First-principles data

vdW-DF2 gives Mg2Zn4Se4TeS in No. 8 (remark: doubtful: it includes the strain energy of another functional's geometry) a mixing energy relative to MgZn2Se2Te and MgZn2Se2S in the Imm2 structure of 9.356 meV/atom.